interstitial hydrogen in amorphous InGaZnO4 (avg. over sites) was studied in DD-PBE0 (remark: a learned potential made the glass; not checked against measurements), where its position of the (+1/-1) defect level below the bottom of the conduction band (hydride centres only in the -1 state) equals -0.50 eV.